## RbS2Te in P1
DFT (PBEsol) results
elastic Debye temperature: 141.6 K

## La4Y4Bi3Sb in I4mm
DFT (PBEsol) results
formation energy: -0.8 eV/atom

## CoFe3Mn in Cm, (010)-oriented surface, 5.9-Å-thick slab
PBEsol+DMFT results
theoretical band gap: 0.0 eV

## NiO6RuSr in P312, (11-20)-oriented surface, 7.5-Å-thick slab
DFT (PBEsol) results
largest spin moment on one atom: 1.726 μB

## F4O2Rb2Te in C2/m, (110)-oriented surface, 20.7-Å-thick slab
r2SCAN+D4 results
surface energy: 0.3 J/m2

## LiVN2 in I-42d, neutral V-on-Li antisite, 40-atom cell, from the pure elements
SevenNet-0 (machine-learned potential) results
formation energy: 0.1 eV

## Ca4InZn3 in I4/mmm, (100)-oriented surface, 10.4-Å-thick slab
DFT-LDA results
remark: doubtful: it includes the strain energy of another functional's geometry
surface energy: 1.0 J/m2

## Au3In in Pm-3m, neutral C interstitial (C(i)), 32 atoms/cell
r2SCAN+SOC results
density of states within about 0.4 eV of the Fermi level: 0.329 states/eV per atom